[scalar-relativistic r²SCAN] pair of neutral B and Te atoms in vacuum, lowest-energy spin-unrestricted solution found: expectation value of the total spin-squared operator S² at r = 1 Å = 0.76, expectation value of the total spin-squared operator S² at r = 1.1 Å = 0.76, expectation value of the total spin-squared operator S² at r = 1.2 Å = 0.76, expectation value of the total spin-squared operator S² at r = 1.3 Å = 0.76, expectation value of the total spin-squared operator S² at r = 1.4 Å = 0.76, expectation value of the total spin-squared operator S² at r = 1.5 Å = 0.77
[DFT (PBEsol)] ZrAl in Cmcm, antisite disorder, long-range atomic order 0.75, ordered limit 1, random limit 0 (remark: a cell changed shape, which a film might not allow): r.m.s. atomic displacement √⟨u²⟩ relative to the lattice sites = 0.21 Å, largest principal strain against the perfect crystal at equal volume (in any cell, uncertain by up to 2 points) = 4.5 %